Simulation summary

* NbScEu<sub>2</sub>O<sub>7</sub> (Imma): DFT-r2SCAN density of states effective mass for electrons 9.8 m₀, electron effective density of states (Nc) at room temperature 7.8e+20 cm^-3, spacing of the two lowest conduction bands in the spin channel of the CBM 0.00 eV, spin splitting between the conduction band edges 2.71 eV, m<sub>h</sub> 2.1 m₀, m<sub>dh</sub>* 1.2 m₀
* Gd2Ti2O7 (C2/m): DFT-r2SCAN density of states effective mass for electrons 15 m₀, electron effective density of states (Nc) at room temperature 1.5e+21 cm^-3, spacing of the two lowest conduction bands in the spin channel of the CBM 0.01 eV, m<sub>h</sub> 2.4 m₀, m<sub>dh</sub>* 3.0 m₀, 300 K effective density of valence-band states N<sub>V</sub> 1.3e+20 cm^-3
* Fe<sub>2</sub>SrF<sub>6</sub> (C2/m): r²SCAN+U density of states effective mass for electrons 0.34 m₀, electron effective density of states (Nc) at room temperature 5e+18 cm^-3, spacing of the two lowest conduction bands in the spin channel of the CBM 3.42 eV, spin splitting between the conduction band edges 0.38 eV, m<sub>h</sub> 23 m₀, m<sub>dh</sub>* 14 m₀
* BaCu2GeS4 (I222): DFT-r2SCAN density of states effective mass for electrons 0.46 m₀, electron effective density of states (Nc) at room temperature 7.9e+18 cm^-3, energy of the next conduction band above the lowest one 1.66 eV, m<sub>h</sub> 0.70 m₀, m<sub>dh</sub>* 0.70 m₀, 300 K effective density of valence-band states N<sub>V</sub> 1.5e+19 cm^-3
* RuFeRbCl<sub>6</sub> (C2): r²SCAN+U+rVV10 density of states effective mass for electrons 5.1 m₀, electron effective density of states (Nc) at room temperature 2.9e+20 cm^-3, spacing of the two lowest conduction bands in the spin channel of the CBM 1.52 eV, spin splitting between the conduction band edges 1.38 eV, m<sub>h</sub> 9.9 m₀, m<sub>dh</sub>* 7.9 m₀
* Rh<sub>3</sub>InNa<sub>4</sub>O<sub>8</sub> (R-3m): DFT-r2SCAN density of states effective mass for electrons 2.0 m₀, electron effective density of states (Nc) at room temperature 7.2e+19 cm^-3, energy of the next conduction band above the lowest one 0.19 eV, m<sub>h</sub> 3.4 m₀, m<sub>dh</sub>* 6.6 m₀, 300 K effective density of valence-band states N<sub>V</sub> 4.3e+20 cm^-3
* Mo<sub>3</sub>WTe<sub>4</sub>Se<sub>4</sub> (P3m1): r²SCAN+rVV10 density of states effective mass for electrons 1.9 m₀, electron effective density of states (Nc) at room temperature 6.7e+19 cm^-3, energy of the next conduction band above the lowest one 0.00 eV, m<sub>h</sub> 0.90 m₀, m<sub>dh</sub>* 1.4 m₀, 300 K effective density of valence-band states N<sub>V</sub> 4.2e+19 cm^-3
* güggenite (MgCu<sub>2</sub>O<sub>3</sub>): DFT-r2SCAN density of states effective mass for electrons 9.4 m₀, electron effective density of states (Nc) at room temperature 7.3e+20 cm^-3, spacing of the two lowest conduction bands in the spin channel of the CBM 0.00 eV, m<sub>h</sub> 1.6 m₀, m<sub>dh</sub>* 8.4 m₀, 300 K effective density of valence-band states N<sub>V</sub> 6.2e+20 cm^-3
* C<sub>14</sub>H<sub>19</sub>BrO<sub>4</sub> (P2<sub>1</sub>): r²SCAN+rVV10 density of states effective mass for electrons 6.4 m₀, electron effective density of states (Nc) at room temperature 4.1e+20 cm^-3, energy of the next conduction band above the lowest one 0.00 eV, m<sub>h</sub> 4.3 m₀, m<sub>dh</sub>* 12 m₀, 300 K effective density of valence-band states N<sub>V</sub> 1e+21 cm^-3
* MnKHP<sub>3</sub>O<sub>10</sub> (C2/c): r²SCAN+U density of states effective mass for electrons 1.7 m₀, electron effective density of states (Nc) at room temperature 5.7e+19 cm^-3, spacing of the two lowest conduction bands in the spin channel of the CBM 0.99 eV, m<sub>h</sub> 4.5 m₀, m<sub>dh</sub>* 4.1 m₀, 300 K effective density of valence-band states N<sub>V</sub> 2.1e+20 cm^-3
* C<sub>9</sub>H<sub>10</sub>BF<sub>4</sub>NO<sub>2</sub> (P-1): r²SCAN+rVV10 density of states effective mass for electrons 7.3 m₀, electron effective density of states (Nc) at room temperature 4.9e+20 cm^-3, energy of the next conduction band above the lowest one 0.07 eV, m<sub>h</sub> 5.4 m₀, m<sub>dh</sub>* 6.2 m₀, 300 K effective density of valence-band states N<sub>V</sub> 3.9e+20 cm^-3
* SrCs<sub>2</sub>Br<sub>3</sub>Cl (Immm): r²SCAN+rVV10 density of states effective mass for electrons 0.40 m₀, electron effective density of states (Nc) at room temperature 6.3e+18 cm^-3, energy of the next conduction band above the lowest one 0.56 eV, m<sub>h</sub> 5.5 m₀, m<sub>dh</sub>* 7.5 m₀, 300 K effective density of valence-band states N<sub>V</sub> 5.1e+20 cm^-3